Computed values

According to r2SCAN, Cu (Fm-3m) has a real dielectric function ε_1(633 nm) of -10 and an Im(ε) at 633 nm of 9.1. At the r²SCAN+rVV10 level, FrTlH (R-3m) shows an average volume per atom of 33.0 Å³/atom. At the r²SCAN+rVV10 level, Cs2PtSb2 (Cmcm) shows a distance between the nearest platinum and antimony atoms of 2.67 Å, a distance between the nearest cesium and platinum atoms of 3.42 Å and a distance between the nearest cesium and antimony atoms of 3.82 Å. At the r2SCAN level, Sc2MnZn3 (P6_3/mmc) (remark: metallic, and in good metals electrons carry most of the heat) shows a K/G of 1.58, a longitudinal wave speed c_L of 5.33 km s⁻¹, a sound velocity v_T (shear mode) of 3.12 km s⁻¹, an average elastic wave velocity v_m of 3.46 km s⁻¹, a Debye characteristic temperature of 402 K and a κ_min of 0.98 W m⁻¹ K⁻¹. According to r2SCAN, silver indium sulfide (AgInS2) (R-3m) has a slope of E_g versus pressure of -20.9 meV/GPa, a computed band-gap deformation potential dE_g/d ln V of 1.59 eV and a modulus of hydrostatic compression of 76.0 GPa. Measurements on AgInS2 (chalcopyrite, I-42d) find a bulk modulus of 54.1 GPa. At the r2SCAN level, NdZnAsO (P4/nmm) (remark: 4f levels left out) shows a slope of E_g versus pressure of -9.7 meV/GPa, a computed band-gap deformation potential dE_g/d ln V of 0.74 eV, a computed V(∂E_g^dir/∂V) of 0.74 eV and a modulus of hydrostatic compression of 76.7 GPa. At the r²SCAN+rVV10 level, CuAu-ordered copper indium telluride (P-4m2) shows a bulk modulus of 52 GPa. Measurements on CuInTe2 (chalcopyrite, I-42d) find a bulk modulus of 36 GPa. At the r²SCAN+rVV10 level, C9H9Cl2N3O3S (P-1) shows an effective mass of electrons of 8.10 mₑ. According to r2SCAN, LaRhAl11 (C2/m) has a real dielectric function ε_1(633 nm) of -22 and an Im(ε) at 633 nm of 30. At the r2SCAN level, CaRh3GeSi (P-6m2) shows a free-carrier plasma energy without interband screening of 5.11 eV, a minimum unscreened ħω_p over polarizations of 3.01 eV, an energy of the lowest plasmon mode of 17.79 eV, a −Re(ε)/Im(ε) at a wavelength of 633 nm of 0.23, a solar absorptance of an opaque sample of 38 % and a daylight transmission at 10 nm thickness of 29 %. At the r²SCAN+rVV10 level, CaLaY2As4 (P2/m) shows a ⟨q_Bader⟩(Ca) of 1.43 e, a ⟨q_Bader⟩(La) of 1.66 e, a ⟨q_Bader⟩(Y) of 1.82 e and a ⟨q_Bader⟩(As) of -1.68 e. According to r²SCAN+rVV10, HfGeS3 (Pnma) has a distance between the nearest germanium and sulfur atoms of 2.43 Å and a distance between the nearest hafnium and sulfur atoms of 2.51 Å. At the r2SCAN level, RhInGa2 (Cmcm) shows a mean ε2 over 800–2500 nm (interband only, no Drude term) of 32. At the r²SCAN shifted to the HSE06 gap level, calcium nitride fluoride (Ca2NF) (I4_1/amd) shows an ordinary index n_o at 589 nm (E ⊥ c) of 2.07 and a n (E ∥ c, λ = 589 nm) of 2.20. At the r2SCAN level, LaGa2Al6 (P4/mmm) shows a ρλ along the worst axis of 15.5 ×10⁻¹⁶ Ω m². According to r2SCAN, Co6AgP4 (P-6m2) has a single-crystal elastic constant C11 of 367 GPa, a single-crystal elastic constant C12 of 142 GPa, a single-crystal elastic constant C13 of 157 GPa, a single-crystal elastic constant C33 of 330 GPa and a single-crystal elastic constant C44 of 101 GPa.